Simulation summary

Formula & Case & Method & Remark & Result \\
\hline
H–Si(100)(2×1) with one Si–H bond per dimer atom & band of the antisymmetric C-H stretch of CH3 bonded to O (mixed with the symmetric C-H stretch of CH3 bonded to C; 2 modes per cell) at the reacting site after the step Si-H* + Hf(MeCp)2Me(OMe) → Si-Hf(MeCp)2(OMe)* + CH4, A$_{cell}$ = 1.2 nm² & r2SCAN+rVV10 & the product may have lower forms & position of the band's lowest-lying mode in the harmonic approximation 3013 cm-1; position of the band's highest-lying mode in the harmonic approximation 3039 cm-1; harmonic wavenumber for polarization perpendicular to the surface 3039 cm-1; band position (harmonic, electric vector parallel to the surface) 3033 cm-1 \\
OH-terminated α-cristobalite SiO$_{2}$(101) with 4.9 single Si-OH groups per nm² & band of the symmetric Ga-C stretch of CH3 bonded to Ga (mixed with the Ga-O stretch of O bonded to Ga and Si; motion of the slab's own bonds; 2 modes per cell) at the reacting site after the step O-H* + GaMe3 → O-GaMe2* + CH4, A$_{cell}$ = 1.6 nm² & r2SCAN+rVV10 & such values missed their lab check in r2SCAN+rVV10; the product may have lower forms; less sure, as it couples to atoms that were held & position of the band's lowest-lying mode in the harmonic approximation 539 cm-1; position of the band's highest-lying mode in the harmonic approximation 563 cm-1; harmonic wavenumber for polarization perpendicular to the surface 558 cm-1; band position (harmonic, electric vector parallel to the surface) 549 cm-1 \\
(0001) face of beta-Si$_{3}$N$_{4}$ carrying 6.0 NH$_{2}$ sites and 6.0 NH sites per nm² & band of the C-H stretch of CH bonded to two C (5 modes per cell) at the reacting site after the step N-H* + SiPh(OMe)3 → N-SiPh(OMe)2* + MeOH, A$_{cell}$ = 1.5 nm² & r2SCAN+rVV10 & such values missed their lab check in r2SCAN+rVV10; the product may have lower forms & position of the band's lowest-lying mode in the harmonic approximation 3135 cm-1; position of the band's highest-lying mode in the harmonic approximation 3168 cm-1; harmonic wavenumber for polarization perpendicular to the surface 3165 cm-1; band position (harmonic, electric vector parallel to the surface) 3160 cm-1 \\
Ru(0001) with 0.25 ML of O in hcp hollows, (2×2) & band of the symmetric N-C stretch of CH3 bonded to N (4 modes per cell) at the reacting site after the step Ti(NMe2)4 → Ti(NMe2)3* + NMe2*, A$_{cell}$ = 1.0 nm² & r2SCAN+rVV10 & such values missed their lab check in r2SCAN+rVV10; the product may have lower forms & position of the band's lowest-lying mode in the harmonic approximation 924 cm-1; position of the band's highest-lying mode in the harmonic approximation 969 cm-1 \\